First-principles data

C12H8N4Nd2O14 (C2/c) was studied in r2SCAN+rVV10, where its effective mass of electrons in the layer plane equals 12 m0, its density-of-states mass of conduction electrons equals 9.0 m0, its effective density of states for electrons at T = 300 K equals 6.7e+20 per cm³, its energy distance from the lowest conduction band to the next equals 0.00 eV, its effective mass (holes) equals 4.1 m0 and its in-plane hole effective mass m*h,∥ equals 3.1 m0.
Ru2FeGa (P4/mmm) was studied in r2SCAN, where its magnetic moment equals 0.00 μ_B/atom.
Fr3LiF4 (C2/m) was studied in r2SCAN, where its Vzz(Li) equals -0.057 ×10²¹ V/m², its EFG asymmetry parameter η at the Li site equals 1, its Li quadrupolar coupling constant CQ (absolute value) equals 0.055 MHz and its highest nuclear quadrupole resonance frequency of lithium equals 0.032 MHz.
MnCoSn4 (I422) was studied in r2SCAN, where its plasma frequency equals 2.16 eV, its root mean square (RMS) electron velocity on the Fermi surface equals 3.81 ×10⁵ m/s, its λ × ρ0 equals 44.3 ×10⁻¹⁶ Ω m², its plasma frequency along the direction where it is lowest equals 1.77 eV, its largest principal value of ωp equals 2.33 eV and its ρλ along the most favorable axis equals 40.5 ×10⁻¹⁶ Ω m².
The 119Sn Mössbauer spectrum of SnTe2 (P-3m1) was studied in r2SCAN+rVV10, where its Sn isomer shift δ (vs. CaSnO3 or SnO2) equals 1.81 mm/s, its nuclear quadrupole splitting of Sn equals -0.07 mm/s, its Vzz(Sn) equals 0.90 ×10²¹ V/m² and its EFG asymmetry parameter η at the Sn site equals 0.00.
Sr2GdOsO6 (C2/m) was studied in r2SCAN, where its magnitude of ms(Gd) with SOC equals 6.79 μB and its magnitude of ms(Os) with SOC equals 1.33 μB.
Within r2SCAN+rVV10 shifted to the HSE06 gap, C4H6B12Cs2I12N2 (C2/m) is found to have a photon energy hν at the 1 per micron onset of direct absorption of 3.47 eV, a calculated offset of the absorption onset above the band gap of 0.66 eV, a photon energy hν at the 10 per micron onset of direct absorption of 5.56 eV, a direct-transition absorption coefficient α(589 nm) of 0.00 per μm and an ideal solar cell efficiency η (thickness L = 0.5 μm, direct absorption) of 1.7 %.
Within r2SCAN+rVV10, RbKTl2Te2 (P-3m1) is found to have an average QTAIM atomic volume of Rb of 28.8 Å^3, an average QTAIM atomic volume of K of 21.7 Å^3, an average QTAIM atomic volume of Tl of 33.7 Å^3 and an average QTAIM atomic volume of Te of 48.5 Å^3.